First-principles data

Q: What does rev-vdW-DF2 give for IrCl3 adsorbed on B-precovered Ir(111) with 21.3 B atoms per nm² (1.03 nm² cell) (remark: this method missed its lab check on clean surfaces; the surface itself rearranges; it may split as it lands; the search may have missed a lower arrangement of the layer)?
A: The E_ads (negative if bound) is -5.73 eV.